At the BLYP+D3 level, LuAgS₂ (No. 109) (at 6 GPa) (remark: doubtful) shows an electron band mass of 0.60 m₀.

According to mBJ, Cd₄Se₃Te (No. 8) (under biaxial strain of +2.4% in the (100) plane, other dimensions fixed) has an electron band mass of 0.17 m₀.

At the MGGAC level, InAlPAs (No. 156) (under uniaxial strain of -1.5% in the [11̄00] direction) shows an electron band mass of 0.40 m₀.

According to rMGGAC, CsNa₂Bi (No. 166) has an electron band mass of 0.15 m₀.

According to DFT-PBEsol, YLuTa₂N₄O₂ (No. 42) (fixed LaLuTa₂N₄O₂ cell) has an electron band mass of 0.45 m₀.

According to DFT-PBEsol, SrLuF₅ (No. 71) (fixed SrScF₅ cell) has an electron band mass of 0.60 m₀.

According to DFT-r2SCAN, Ba₂I₃Br (No. 164) (remark: doubtful: two programs disagree under PBEsol) has an electron band mass of 0.47 m₀.

According to DFT-HSE06, NaLiSc2S4 (P3m1) (-4.5% biaxial strain in the (0001) plane) has an electron band mass of 0.66 m₀.

According to DFT-HSE06, C₄H₇I₂NTe₂ (No. 9) (under uniaxial strain of +3.6% in the [001] direction) (remark: doubtful) has an electron band mass of 1.81 m₀.

At the GLLB-SC level, Sr₂AsF (No. 166) shows an electron band mass of 0.37 m₀.

At the WC level, K3BBi2 (C2/c) shows an electron band mass of 0.34 m₀.

At the mTASK level, KScS₂ (No. 194) shows an electron band mass of 0.89 m₀.

According to DFT-PBEsol, 4H-ZnS has an electron band mass of 0.17 m₀. As measured, ZnS (hexagonal (C6v)) has an electron mass of 0.28 m_e (single crystal).

At the DFT-PBEsol level, BaNiSe₂O₈ (No. 148) (remark: doubtful) shows an electron band mass of 3.92 m₀.

At the GLLB-SC level, InAlP2 (P-4m2) (at 2 GPa) shows an electron band mass of 0.36 m₀.

According to DFT (LDA), HfSi₃C₄ (No. 215) (ordering with Imm2 symmetry, 50% of pairs unlike) has an electron band mass of 0.37 m₀.

At the SOGGA level, ferroelectric LiTaO3 (R3c) shows an electron band mass of 0.96 m₀.

According to DFT-PBEsol, AlTaO₄ (No. 1) (remark: doubtful) has an electron band mass of 1.91 m₀.

According to DFT-PBEsol, Al₆P₄SbAs (No. 21) (remark: doubtful) has an electron band mass of 0.30 m₀.

According to DFT-HSE06, BaSrCl4 (P4/mmm) (+0.8% biaxial strain in the (110) plane) has an electron band mass of 0.47 m₀.

At the DFT-PBEsol level, KHBr₂ (No. 140) ([001], [100] shear strain component = +1.5%) shows an electron band mass of 0.34 m₀.

According to DFT (LDA), MgZn₄SeTe₄ (No. 160) has an electron band mass of 0.10 m₀.

At the r2SCAN+D4 level, C18H14N2S4 (P21/c) (-1% biaxial strain in the (100) plane) (remark: doubtful: the result may have an error that comes from the set-up or the analysis) shows an electron band mass of 2.25 m₀.

According to r2SCAN+D3(BJ)-ATM, C₁₀H₆S₂ (No. 2) (fixed C₁₀H₆Se₂ cell) has an electron band mass of 1.76 m₀.

At the DFT-r2SCAN level, Cs2InBiBr6 (Fm-3m) (+2% biaxial strain in the (001) plane, other dimensions held) shows an electron band mass of 0.20 m₀.

According to TASK, Rb2Li2ZrTe4 (C222) (remark: doubtful) has an electron band mass of 1.42 m₀.

At the DFT-HSE06 level, HfSiO₄ (No. 65) (under biaxial strain of +2.4% in the (010) plane, other dimensions fixed) shows an electron band mass of 0.48 m₀.

At the rev-vdW-DF2 level, WSI₄ (No. 2) shows an electron band mass of 1.66 m₀.

At the DFT-HSE06 level, NiCdF₆ (No. 148) (under uniaxial strain of +1% in the [0001] direction) shows an electron band mass of 2.91 m₀.

According to GLLB-SC, C18H16N4O2 (P-1) (at 4 GPa) (remark: doubtful) has an electron band mass of 5.33 m₀.

At the DFT-r2SCAN level, Ruddlesden–Popper Ba₃Hf₂S₇ (No. 139) shows an electron band mass of 0.28 m₀.

According to DFT-r2SCAN, SnSeO (No. 144) (-0.5% (0001) biaxial strain) has an electron band mass of 0.28 m₀.